formula; functional; near-Fermi-level density of states (DOS, window half-width ≈ 0.2 eV) [states/eV per atom]
α-Ga; rSCAN; 0.201